Calculated properties

- Hg2BeTe3 (Cmc21), Gd on Hg's site, in the growth that favours it most: r2SCAN+rVV10 with HSE06 band edges ΔE$_{f}$(q = +1) with the Fermi energy at the VBM 0.83 eV, ΔE$_{f}$(q = 0) with the Fermi energy at the VBM 2.05 eV, ΔE$_{f}$(q = -1) with the Fermi energy at the VBM 3.35 eV
- rhombohedral MgN$_{2}$Zr (R-3m), substitutional niobium on the zirconium site, in the growth that favours it most: r2SCAN with HSE06 band edges ΔE$_{f}$(q = +1) with the Fermi energy at the VBM -1.48 eV, ΔE$_{f}$(q = 0) with the Fermi energy at the VBM 0.56 eV
- orthorhombic magnesium selenate (Cmcm), substitutional copper on the magnesium site, in equilibrium with the phases into which the crystal would decompose: r2SCAN with HSE06 band edges ΔE$_{f}$(q = +1) with the Fermi energy at the VBM -0.69 eV, ΔE$_{f}$(q = 0) with the Fermi energy at the VBM 0.39 eV
- rhombohedral strontium titanium trioxide (R-3c), substitutional europium on the strontium site, in the growth that favours it most: r2SCAN with HSE06 band edges (remark: By its imaginary polar vibration the perfect crystal would distort at 0 K, and these numbers are for the undistorted form) ΔE$_{f}$(q = 0) with the Fermi energy at the VBM 0.03 eV
- triclinic MoO$_{12}$Se$_{3}$Y$_{2}$ (P-1), substitutional niobium on the molybdenum site, in the growth that favours it most: r2SCAN with HSE06 band edges (remark: further charges may be stable) ΔE$_{f}$(q = -1) with the Fermi energy at the VBM 2.85 eV
- monoclinic BaMoO$_{6}$Se (P2$_{1}$/c), oxygen self-interstitial, in the growth that favours it most: r2SCAN with HSE06 band edges ΔE$_{f}$(q = +2) with the Fermi energy at the VBM 0.44 eV
- rhombohedral In$_{6}$O$_{12}$W (R-3), indium-on-tungsten antisite defect, in the growth that favours it most: r2SCAN with HSE06 band edges (remark: further charges may be stable) ΔE$_{f}$(q = +1) with the Fermi energy at the VBM 4.12 eV, ΔE$_{f}$(q = 0) with the Fermi energy at the VBM 4.83 eV, ΔE$_{f}$(q = -1) with the Fermi energy at the VBM 6.42 eV, ΔE$_{f}$(q = -2) with the Fermi energy at the VBM 8.00 eV, ΔE$_{f}$(q = -3) with the Fermi energy at the VBM 9.44 eV
- wurtzite indium mononitride (P6$_{3}$mc), substitutional vanadium on the indium site, in equilibrium with the phases into which the crystal would decompose: r2SCAN with HSE06 band edges (remark: further charges may be stable; Its formation energy is below zero at every Fermi level, so either the crystal takes up this defect in bulk, or a competing phase that would limit it isn't listed) ΔE$_{f}$(q = 0) with the Fermi energy at the VBM -0.71 eV
- trigonal AlO$_{6}$SbSn (P-31c), substitutional tungsten on the antimony site, in the growth that favours it most: r2SCAN with HSE06 band edges (remark: further charges may be stable) ΔE$_{f}$(q = +1) with the Fermi energy at the VBM -2.63 eV, ΔE$_{f}$(q = 0) with the Fermi energy at the VBM 0.52 eV
- triclinic BaO$_{21}$V$_{8}$ (P-1), substitutional carbon on the oxygen site, site 2i at 0.32 0.69 0.74, in the growth that favours it most: r2SCAN with HSE06 band edges (remark: further charges may be stable) ΔE$_{f}$(q = +4) with the Fermi energy at the VBM -3.48 eV
- orthorhombic O$_{7}$STe$_{2}$ (Pmn2$_{1}$), substitutional tin on the tellurium site, in the growth that favours it most: r2SCAN+rVV10 with HSE06 band edges (remark: further charges may be stable) ΔE$_{f}$(q = 0) with the Fermi energy at the VBM 0.76 eV
- 2H-barium nickel trioxide (P6$_{3}$/mmc), substitutional yttrium on the barium site, in the growth that favours it most: r2SCAN with HSE06 band edges (remark: further charges may be stable) ΔE$_{f}$(q = +1) with the Fermi energy at the VBM -0.19 eV, ΔE$_{f}$(q = 0) with the Fermi energy at the VBM 2.08 eV
- monoclinic GeO$_{5}$Pb$_{3}$ (P2$_{1}$), substitutional carbon on the oxygen site, site 2a at 0.2 0.54 0.4, in the growth that favours it most: r2SCAN with HSE06 band edges ΔE$_{f}$(q = +3) with the Fermi energy at the VBM 0.50 eV
- akimotoite (MgSiO3) (R-3), Al on Si's site, in the growth that favours it most: r2SCAN with HSE06 band edges (remark: further charges may be stable) ΔE$_{f}$(q = +1) with the Fermi energy at the VBM 2.30 eV
- α-Al2O3 (R-3c), Ta on Al's site, in the growth that favours it most: r2SCAN with HSE06 band edges ΔE$_{f}$(q = +1) with the Fermi energy at the VBM -1.63 eV
- tetragonal magnesium bismuthate (P4$_{2}$/mnm), substitutional tungsten on the bismuth site, in equilibrium with the phases into which the crystal would decompose: r2SCAN with HSE06 band edges (remark: further charges may be stable) ΔE$_{f}$(q = +1) with the Fermi energy at the VBM -0.77 eV